monoclinic HfO2 (space group P21/c), Nb on Hf's site next to Zr on Hf's site, charge 0, spin 1/2, about C1 symmetry, nucleus: Hf with 7 O at 2.05 to 2.24 Å, 3.39 Å from the atom with the most spin
functional: HSE06
remark: hardly checked against measurements for such a metal; the isotropic part lacks core polarization
principal component of A(¹⁷⁷Hf) with the smallest absolute value: 5.19 MHz
intermediate-magnitude principal value of the ¹⁷⁷Hf hyperfine tensor: 5.89 MHz
¹⁷⁷Hf principal hyperfine coupling constant (largest in magnitude): 7.00 MHz